DFT results

- Ag2 F4 Pd1, film with its surfaces parallel to the (010) planes, ca. 9 Å thick, in the ordered crystal's own setting, outermost F sites occupied by Cl: DFT-PBEsol mean NN distance 2.125 angstrom, height difference Δz between the highest and lowest atoms 8.823 angstrom, minimum distance d_min from a substitution site to any atom in the rest of the slab 2.274 angstrom
- Ba1 Ge1 Ni1, film with its surfaces parallel to the (001) planes, ca. 8 Å thick, in the ordered crystal's own setting, outermost Ge sites occupied by Si: DFT-PBEsol mean NN distance 2.530 angstrom, height difference Δz between the highest and lowest atoms 6.388 angstrom, minimum distance d_min from a substitution site to any atom in the rest of the slab 2.179 angstrom
- Ga5 Rh1 Zr3(10-10) slab (P-62m), slab thickness = 11.4 Å: DFT-r2SCAN mean NN distance 2.606 angstrom, separation of the film's two opposite outermost atomic planes 10.07 angstrom, min. internuclear distance 2.514 angstrom
- Al1 Cr1 N2 Ti4(11-20) slab (P-6m2), slab thickness = 7.3 Å: DFT-r2SCAN (remark: doubtful) mean NN distance 2.154 angstrom, separation of the film's two opposite outermost atomic planes 5.915 angstrom, min. internuclear distance 1.924 angstrom
- RbCaSb, (100) film, about 11 Å thick, with Ba for the outermost Ca: DFT-PBEsol mean NN distance 3.278 angstrom, height difference Δz between the highest and lowest atoms 8.928 angstrom, minimum distance d_min from a substitution site to any atom in the rest of the slab 3.216 angstrom
- C1 N2 Nb1 Ti2(110) slab (I4/mmm), slab thickness = 8.6 Å: DFT-r2SCAN mean NN distance 2.058 angstrom, separation of the film's two opposite outermost atomic planes 6.813 angstrom, min. internuclear distance 1.969 angstrom
- Ge1 Nb2 Ni2 Si1(010) slab (Pmc2_1), slab thickness = 7.1 Å: DFT-r2SCAN mean NN distance 2.405 angstrom, separation of the film's two opposite outermost atomic planes 5.831 angstrom, min. internuclear distance 2.273 angstrom
- Bi1 Cu1 Sr1(11-20) slab (P6_3/mmc), slab thickness = 6.9 Å: DFT-r2SCAN mean NN distance 2.816 angstrom, separation of the film's two opposite outermost atomic planes 5.026 angstrom, min. internuclear distance 2.557 angstrom
- Zr2NbAg, (110) film, about 7 Å thick, with Li for the outermost Ag: DFT-PBEsol mean NN distance 2.839 angstrom, height difference Δz between the highest and lowest atoms 5.274 angstrom, minimum distance d_min from a substitution site to any atom in the rest of the slab 3.060 angstrom
- Au4 Rh1 Y5(110) slab (P4/mmm), slab thickness = 9.9 Å: DFT-r2SCAN mean NN distance 2.923 angstrom, separation of the film's two opposite outermost atomic planes 7.790 angstrom, min. internuclear distance 2.729 angstrom
- InAlBi2 (I-42d), (110) surface, 7.0 Å film: DFT-r2SCAN mean NN distance 2.791 angstrom, separation of the film's two opposite outermost atomic planes 5.352 angstrom, min. internuclear distance 2.736 angstrom
- Ba5 S6 Sn1(010) slab (C2/m), slab thickness = 13.3 Å: DFT-HSE06 mean NN distance 2.931 angstrom, separation of the film's two opposite outermost atomic planes 11.06 angstrom, min. internuclear distance 2.645 angstrom
- Ca1 Cl1 In1 O2(100) slab (C2/m), slab thickness = 10.8 Å: DFT-HSE06 mean NN distance 2.257 angstrom, separation of the film's two opposite outermost atomic planes 9.367 angstrom, min. internuclear distance 2.071 angstrom
- Co1 Te1 Y3(010) slab (P2_1/m), slab thickness = 9.7 Å: DFT-PBEsol mean NN distance 2.679 angstrom, separation of the film's two opposite outermost atomic planes 8.024 angstrom, min. internuclear distance 2.237 angstrom
- Hf1 Se2 Te4 Zr2 (Cm), two-dimensional (2D) nanosheet, thickness of 2 layers: r²SCAN+D3(BJ) mean NN distance 2.768 angstrom, height difference Δz between the highest and lowest atoms 10.24 angstrom, mean interlayer spacing ⟨d⟩ 6.637 angstrom
- Cu1 Ni1(001) slab (I4_1/amd), slab thickness = 15.7 Å: DFT-PBEsol mean NN distance 2.451 angstrom, separation of the film's two opposite outermost atomic planes 13.95 angstrom, min. internuclear distance 2.403 angstrom
- Mo1 Pd3 Pt3, film with its surfaces parallel to the (0001) planes, ca. 9 Å thick, in the ordered crystal's own setting, outermost Pd sites occupied by Ni: DFT-PBEsol mean NN distance 2.609 angstrom, height difference Δz between the highest and lowest atoms 6.681 angstrom, minimum distance d_min from a substitution site to any atom in the rest of the slab 2.569 angstrom
- Al3 Ir1(0001) slab (P6_3/mmc), slab thickness = 11.6 Å: DFT-r2SCAN mean NN distance 2.501 angstrom, separation of the film's two opposite outermost atomic planes 10.20 angstrom, min. internuclear distance 2.465 angstrom
- Hf2O (Pnnm), (010) surface, 8.5 Å film: DFT-r2SCAN mean NN distance 2.224 angstrom, separation of the film's two opposite outermost atomic planes 7.174 angstrom, min. internuclear distance 2.173 angstrom
- Cu1 Hf1 Sc2(110) slab (P4/mmm), slab thickness = 4.4 Å: DFT-r2SCAN mean NN distance 2.650 angstrom, separation of the film's two opposite outermost atomic planes 2.206 angstrom, min. internuclear distance 2.573 angstrom
- Ag1 Nb1 Rb2 S4(010) slab (Fddd), slab thickness = 10.1 Å: DFT-HSE06 mean NN distance 2.562 angstrom, separation of the film's two opposite outermost atomic planes 9.319 angstrom, min. internuclear distance 2.267 angstrom
- Ir1 Mn2, film with its surfaces parallel to the (010) planes, t ≈ 7 Å, outermost Ir atoms replaced with Ru: DFT-PBEsol (remark: doubtful) mean NN distance 2.416 angstrom, height difference Δz between the highest and lowest atoms 5.816 angstrom, minimum distance d_min from a substitution site to any atom in the rest of the slab 2.429 angstrom
- N1 Ni6 Pd2(111) slab (Fm-3m), slab thickness = 8.4 Å: DFT-r2SCAN mean NN distance 2.021 angstrom, separation of the film's two opposite outermost atomic planes 6.545 angstrom, min. internuclear distance 1.839 angstrom
- S1 Te3 Zn4(100) slab (I-42m), slab thickness = 8.8 Å: DFT-HSE06 mean NN distance 2.421 angstrom, separation of the film's two opposite outermost atomic planes 6.472 angstrom, min. internuclear distance 2.227 angstrom
- Ni7 Pd1(11-20) slab (R-3m), slab thickness = 3.8 Å: DFT-PBEsol mean NN distance 2.336 angstrom, separation of the film's two opposite outermost atomic planes 2.836 angstrom, min. internuclear distance 2.238 angstrom
- Al4 Ir2 Ni1 Ru1(110) slab (P4mm), slab thickness = 8.4 Å: DFT-r2SCAN mean NN distance 2.501 angstrom, separation of the film's two opposite outermost atomic planes 6.527 angstrom, min. internuclear distance 2.380 angstrom
- O3 Os1 Tl1(11-20) slab (R-3), slab thickness = 10.7 Å: DFT-r2SCAN mean NN distance 2.016 angstrom, separation of the film's two opposite outermost atomic planes 10.31 angstrom, min. internuclear distance 1.743 angstrom
- Ru5Co2 (R-3m), (11-20) surface, 5.3 Å film: DFT-PBEsol mean NN distance 2.450 angstrom, separation of the film's two opposite outermost atomic planes 3.720 angstrom, min. internuclear distance 2.335 angstrom
- C1 Ni6 Zn2(111) slab (Fm-3m), slab thickness = 4.2 Å: DFT-r2SCAN mean NN distance 2.003 angstrom, separation of the film's two opposite outermost atomic planes 2.297 angstrom, min. internuclear distance 1.844 angstrom
- V2W7 (P-3m1), (10-10) surface, 11.4 Å film: DFT-r2SCAN mean NN distance 2.602 angstrom, separation of the film's two opposite outermost atomic planes 9.934 angstrom, min. internuclear distance 2.462 angstrom
- Li2TeCl6 (P-31m), sheet, 1 layer: HSE06+D3 mean NN distance 2.547 angstrom, height difference Δz between the highest and lowest atoms 2.824 angstrom, lattice constant a 6.423 angstrom
- ZrCuGaSe3 (Cmcm), (010) surface, 13.4 Å film: DFT-r2SCAN mean NN distance 2.550 angstrom, separation of the film's two opposite outermost atomic planes 12.75 angstrom, min. internuclear distance 2.392 angstrom